Simulation summary

Compound, Case, Theory, Remark, "Energy of reactive adsorption from the gas phase, negative for exothermic adsorption [eV]"
"HfF4/a-SiO2 (dried surface, strained exposed Si, 1.4 free OH nm⁻²)", "coverage 0.69 per nm², reacted: split into HfF2 (on O) and 2 × F (on Si), 2 Hf-F bonds opened", HSE06-D3//r²SCAN+rVV10, "the same calculation in r2SCAN+rVV10 missed its lab check; one small patch, and a learned potential made the glass; the surface is metastable, as it has a lower form; other products may be lower", -4.67
clean p(2×2) Si(100) with tilted (buckled) surface dimers and adsorbed H2S, "coverage 0.85 per nm², reacted: split into SH (on Si) and H (on Si), 1 S-H bond opened", r²SCAN+rVV10, this method missed its lab check; other products may be lower, -2.37
HCHO adsorbed on amorphous HfO2 with 6.7 OH per nm², "coverage 0.84 per nm², reacted: CH3O2 (with OH from the surface, on Hf)", rev-vdW-DF2//r²SCAN+rVV10, "not checked against measurements; one small patch, and a learned potential made the glass; other products may be lower", -0.99